Simulation summary

Q: What does DFT-PBEsol give for AgAuCaO₂ (C2/c)?
A: The electron effective mass is 1.11 m0.